We ran DFT-r2SCAN on rhombohedral AuAg$_{4}$(10-11) surface (space group #166) (film 9.9 angstroms in thickness) and found that its calculated bandgap is 0.00 eV.
When orthorhombic LiFeN (space group #31) is calculated with DFT-HSE06 (remark: doubtful), the calculated bandgap is 0.68 eV.
We ran DFT-PBEsol on tetragonal Sc$_{2}$GaSn$_{3}$(001) surface (space group #141) (film 22.6 angstroms in thickness) and found that its calculated bandgap is 0.00 eV.
When monoclinic Tl$_{5}$BiTe$_{4}$ (space group #12) is calculated with HISS, the calculated bandgap is 0.71 eV.
When monoclinic ordered Ga$_{0.6}$Al$_{0.4}$Sb (space group #5) is calculated with DFT-HSE06, the calculated bandgap is 1.35 eV. Experiment gives Ga0.6Al0.4Sb (alloy, F-43m) a band gap of 1.16 eV (300 K, cast ingot, p-type 8.6e17 to 2.8e18 cm-3, optical).
We ran DFT (LDA) on a thin film exposing the (100) face of Fe$_{2}$Pt$_{2}$Ni$_{5}$ (~12 Å thick, indexed on the ordered crystal's axes, outermost Ni replaced by Mn) and found that its calculated bandgap is 0.00 eV.
We ran HSE03 on tetragonal ThFe$_{2}$Ge$_{2}$(101) surface (space group #139) (film 3.8 angstroms in thickness) and found that its calculated bandgap is 0.00 eV.
We ran HISS on monoclinic Sr$_{3}$Mg$_{2}$Al$_{4}$(010) surface (space group #12) (film 9.6 angstroms in thickness) and found that its calculated bandgap is 0.00 eV.
When double perovskite La2NiO6Ru is calculated with HISS, the calculated bandgap is 2.87 eV.
When tetragonal ordered Mg$_{0.75}$Zn$_{0.25}$O(100) surface (space group #129) (film 4.5 angstroms in thickness) is calculated with DFT-PBEsol, the calculated bandgap is 0.36 eV.
When tetragonal BaAu$_{2}$(110) surface (space group #141) (film 9.4 angstroms in thickness) is calculated with HSE12, the calculated bandgap is 0.00 eV.
When triclinic ordered FeSi$_{4}$As$_{1.5}$P$_{2.5}$ (space group #1) is calculated with DFT-HSE06, the calculated bandgap is 1.81 eV.
We ran DFT-HSE06 on monoclinic MgPb$_{2}$SnSe$_{4}$ (space group #12) and found that its calculated bandgap is 0.73 eV.
When orthorhombic PdPtCuAl (space group #69) is calculated with WC, the calculated bandgap is 0.00 eV.
When cubic BaCuAs(001) surface (space group #198) (film 6.6 angstroms in thickness) is calculated with DFT-HSE06, the calculated bandgap is 1.24 eV.
When orthorhombic TaIr$_{5}$(100) surface (space group #65) (film 3.9 angstroms in thickness) is calculated with MS0, the calculated bandgap is 0.00 eV.
When an isolated sheet of trigonal arsenic(III) selenide (space group #164) (layer count 2) is calculated with evGW0@PBEsol, the calculated bandgap is 0.95 eV. In the lab, bulk As2Se3 (amorphous) shows an optical gap of 1.76 eV (300 K, liquid quenched).
We ran DFT-r2SCAN on monoclinic Cu$_{2}$CdSiSSe$_{3}$(010) surface (space group #8) (film 8.0 angstroms in thickness) and found that its calculated bandgap is 1.56 eV.
We ran optB86b-vdW on orthorhombic Ti$_{3}$Ir$_{2}$NiGa$_{2}$Si (space group #38) and found that its calculated bandgap is 0.00 eV.
When monoclinic bismuth orthoniobate(010) surface (space group #15) (film 16.8 angstroms in thickness) is calculated with HISS+SOC, the calculated bandgap is 3.95 eV. Experiment gives bulk BiNbO4 (phase not stated) a band gap of 2.6 eV.
We ran DFT-PBEsol on tetragonal CaTiIr$_{2}$Ge(100) surface (space group #119) (film 4.0 angstroms in thickness) and found that its calculated bandgap is 0.00 eV.
When rhombohedral BaMgAuZn (space group #160) is calculated with DFT-r2SCAN, the calculated bandgap is 0.00 eV.
We ran HSEsol on the (010) surface of Cs5H4Br (space group C2/m) (9.1 Å film) and found that its calculated bandgap is 3.08 eV.
When an isolated sheet of monoclinic RhNbSe$_{2}$Te$_{2}$ (space group #6) (layer count 2) is calculated with HSE06+D3(BJ), the calculated bandgap is 0.00 eV.
When O8 S1 Se1 Te2 (space group #8) is calculated with DD-r2SCANH, the calculated bandgap is 5.04 eV.
When tetragonal IrRh$_{3}$(100) surface (space group #139) (film 5.7 angstroms in thickness) is calculated with DFT-PBEsol, the calculated bandgap is 0.00 eV.
We ran r2SCAN+D3(BJ)-ATM+SOC on the (110) surface of TaCu5 (space group P4/mmm) (7.7 Å film) and found that its calculated bandgap is 0.00 eV.
When tetragonal SrIrSi (space group #129) is calculated with HSEsol, the calculated bandgap is 0.00 eV.
When Pd3AuCu (space group C2/c) is calculated with LDA (VWN), the calculated bandgap is 0.00 eV.
We ran GW (G0W0@r2SCAN) on the (100) surface of Ga2Al3P5 (space group C2) (8.6 Å film) and found that its calculated bandgap is 1.59 eV.
We ran HSE06+D3(BJ) on monoclinic MgV$_{2}$Cl$_{6}$ (space group #12) (remark: not the ground state) and found that its calculated bandgap is 4.08 eV.
We ran DFT-HSE06 on tetragonal Al$_{2}$S$_{2}$Se (space group #109) and found that its calculated bandgap is 3.87 eV.